Computed values

## Ti5VC2N4 in Cm, Hf at the Ti position (Hf_{Ti}) (site 4 of 5), sublattice concentration 1/15
DFT (r2SCAN) results
remark: doubtful
substitution energy: 0.11 eV

## Cd8Te3Se4S in Cm
hybrid DFT (HSE06) results
mean electron effective mass: 0.11 m_e

## Li6CuB4O10 in P1, neutral O-site vacancy (V_{O}) (site 8 of 10), supercell of 42 atoms
DFT (r2SCAN) results
remark: doubtful
net spin moment of the cell: 2 μB

## La2Pt3PdSn2 in P3m1, neutral La-site vacancy (V_{La}) (8-fold site), supercell of 32 atoms
rSCAN results
density of states within about 0.4 eV of the Fermi level: 0.520 states/eV per atom

## GaGe3C3N in Pm
TASK results
calculated band gap: 2.78 eV

## SrRhF6 in R-3m, neutral F-site vacancy (V_{F}), 24 atoms per supercell, pure elements as reference
DFT (r2SCAN) results
remark: doubtful: the reference from which the result counts may be unsound
formation energy: 2.75 eV

## PdNi2Al3 in P4/mmm, (101) surface, 13.8 Å film
DFT-PBEsol results
surface energy: 2.19 J/m2

## LaRuZn in P-62m, (10-10) slab, thickness t = 12.0 Å
DFT (r2SCAN) results
surface energy: 1.09 J/m2